Calculated properties

| compound | symmetry | case | method | remark | result |
|---|---|---|---|---|---|
| rhombohedral lanthanum aluminate | R-3c | iron replacing aluminum | r2SCAN | - | distance between Fe and its nearest neighbor O in the +2 charge state 1.86 angstrom; off-center displacement of Fe (charge state +2) 0.00 angstrom; distance between Fe and its nearest neighbor O in the -1 charge state 2.02 angstrom; off-center displacement of Fe (charge state -1) 0.00 angstrom |
| Pb2ZrTiO6 (PZT 50/50) | R3m | iron replacing zirconium | HSE06 | - | distance between Fe and its nearest neighbor O in the -3 charge state 1.97 angstrom; off-center displacement of Fe (charge state -3) 0.04 angstrom; distance between Fe and its nearest neighbor O in the -4 charge state 2.02 angstrom; off-center displacement of Fe (charge state -4) 0.13 angstrom |
| HfZrO4 | P-1 | Fe on Zr's site, an ordered alloy | DD-RSH-CAM | this charge state isn't settled | distance between Fe and its nearest neighbor O in the +4 charge state 1.88 angstrom; off-center displacement of Fe (charge state +4) 0.38 angstrom; distance between Fe and its nearest neighbor O in the +2 charge state 1.89 angstrom; off-center displacement of Fe (charge state +2) 0.44 angstrom; distance between Fe and its nearest neighbor O in the 0 charge state 2.00 angstrom; off-center displacement of Fe (charge state 0) 0.14 angstrom |